DFT results

| Formula | Symmetry | Theory | Result |
|---|---|---|---|
| Rh5Pt4Ga4 | I4/m, #87 | DFT-r2SCAN | mean Bader charge (Rh) -0.24 e; mean Bader charge (Pt) -0.50 e; mean Bader charge (Ga) 0.81 e |
| K3Na2AuP2 | P63/mmc | r²SCAN+rVV10 | distance to the next valence band 0.00 eV |
| T′-La2PdO4 | I4/mmm, #139 | DFT-r2SCAN | electrons per atom (filled shells, O 2p) 4.8; band centre from the Fermi level (filled shells, O 2p) -2.36 eV |
| MgRh2Sn2 | P4/mbm | DFT-HSE06 | calculated band gap 0.00 eV |